Simulation summary

crystal, case, theory, remark, "Ni 2p3/2 binding energy (referenced to the Fermi level, calibrated to one measured line) [eV]"
bare Ni(111) surface, "surface Ni atom (bonded to 9 Ni, and to O of the adsorbate; level with the adsorbate-free surface's top heavy atom; one of 3 alike) beside reacted MoO2Cl2 (split into ClMoO2 (on Ni) and Cl (on Ni)), coverage 1.20 per nm²", r2SCAN ΔSCF on r2SCAN+rVV10 geometries, "its lab check passed, but had no case like this; its calibration, in a metal, may not carry over; other products may be lower; about the mean of a spin-split line", 851.98
bare Cu(111) surface, "Ni atom (bonded to 4 C, and to 3 Cu of the surface) of intact adsorbed Ni(CO)4, coverage 1.14 per nm²", PBEsol ΔSCF on r2SCAN+rVV10 geometries, "its lab check passed, but had no case like this; its calibration, in a metal, may not carry over; less sure for a transition metal in a compound", 854.25